hydroxylated (001) face of monoclinic-phase HfO2 bearing 7.6 bridging OH groups per square nanometer, surface Hf atom (bonded to 6 O, and to F of the adsorbate; 0.9 Å below the adsorbate-free surface's top heavy atom; one of 2 alike) beside reacted F2 (split into 2 × F (on Hf)), 0.95 nm⁻² coverage | PBEsol ΔSCF on r2SCAN+rVV10 geometries (remark: its lab check passed, but had no case like this; its calibration, in a metal, may not carry over; other products may be lower; less sure for a transition metal in a compound) | core-level Hf 4f7/2 binding energy (from the vacuum level of the adsorbate-free surface, calibrated to one measured line) 20.90 eV